First-principles data

crystal; system; functional; remark; result
amorphous oxide with a metal composition of In:Ga:Zn = 3:2:1; "O atom (bonded to 2 In and 1 Zn; 3.80 Å from the defect) at an O vacancy holding two H (charge +2; as one H on metal and a hydroxyl; the missing O was bonded to 2 In and 1 Zn; nearest metals In at 1.9 Å, Zn at 2.3 Å, In at 2.6 Å, Ga at 2.9 Å and Ga at 3.3 Å)"; r2SCAN; "not checked against measurements; a learned potential made the glass; without the cell's charged background, about 0.2 eV higher per unit of positive charge; with the core hole its sign may differ"; "initial-state contribution to the O 1s binding energy shift from the average over O atoms in the defect-free film 0.35 eV; O 1s binding energy shift in the initial-state approximation, relative to the same atom without the defect 0.18 eV"
reaction Ru(cod)(CO)3* → Ru(CO)3* + cod* on Ru(0001); cod: 1,5-cyclooctadiene; harmonic transition-state theory on RPBE//rev-vdW-DF2; a ligand is bound by another atom than usual; "200 °C forward rate constant, log10(k/s⁻¹) -8.0; 300 °C forward rate constant, log10(k/s⁻¹) -4.0; 400 °C forward rate constant, log10(k/s⁻¹) -1.2"
amorphous In-Zn oxide (In:Zn = 1:3); "O atom (bonded to 2 In and 2 Zn; 2.93 Å from the defect) at an O vacancy holding one H (charge +1; as H on metal; the missing O was bonded to 3 In and 1 Zn; nearest metals Zn at 2.0 Å, In at 2.1 Å, In at 2.2 Å, In at 2.7 Å and Zn at 2.8 Å)"; LAK on r2SCAN geometries; "such values missed their lab check; a learned potential made the glass; the sign means little, as η is near 1"; nuclear quadrupole coupling constant C_Q of ¹⁷O 3.03 MHz
the gas-phase ion-pair formation e⁻ + TaH2Cl → TaHCl⁺ + H⁻ + e⁻; -; r2SCAN-D4//ωB97X-D3(BJ); not checked against measurements; thermodynamic threshold energy at 0 K 9.97 eV